DFT results

At the DD-PBE0 on HSE06 geometries level, Ni incorporated on the Ti sublattice in rutile TiO2 (space group P42/mnm, #136) (charge +2, spin 1, about Cs symmetry, nucleus: Ti with 6 O at 1.81 to 2.20 Å, 2.2 Å from the atom with the most spin) (remark: not checked against measurements; a lower, rearranged state exists; the ground state is unsure; the sign means little, as η is near 1) shows a quadrupole coupling eQVzz/h of ⁴⁷Ti of -27.2 MHz.